Simulation summary

Ca3ZnAl3Ge2 in P-62m; r²SCAN; interband ε2 (3 eV): 18; interband ε2 (5 eV): 5.1
LaAg2As2 in I4/mmm; r²SCAN; interband ε2 (0.5 eV): 32; interband ε2 (0.75 eV): 18; interband ε2 (1 eV): 16; interband ε2 (1.25 eV): 11; interband ε2 (1.5 eV): 10; interband ε2 (2 eV): 13